Simulation summary

| Compound | System | Method | Zero-point energy correction to the pre-reaction adsorption energy [eV] |
|---|---|---|---|
| LaF3(0001) | ligand transfer F* + Sn(acac)2 → acac* + SnF(acac), which hands acac to a top La atom (originally bonded to 9 F), cell area 1.33 nm² | r²SCAN+rVV10 | -0.01 |